DFT results

PBE0 gives Si on Hf's site next to Ti on Hf's site in HfO2 [Pca21] (remark: the host may rearrange around Si_Hf–Ti_Hf(+2)) a pair binding energy ((Si$_{\mathrm{Hf}}$–Ti$_{\mathrm{Hf}}$)$^{2+}$ formed from Si$_{\mathrm{Hf}}^{1+}$ + Ti$_{\mathrm{Hf}}^{1+}$, energy cost of separating the pair) of 0.48 eV.